First-principles data

HfO2: monoclinic HfO2 with 2 Al and 2 H added, and 2 Hf and 1 O removed, in charge state +2, structure 9ab068 was studied in PBEsol, where its energy from the start equals -0.48 eV.